Simulation summary

When Ba<sub>4</sub>SrCaN<sub>2</sub>Bi<sub>2</sub> (Cmmm, orthorhombic) is calculated with PBEsol (remark: without LO-TO splitting), the highest optical phonon frequency at Γ is 321 1/cm.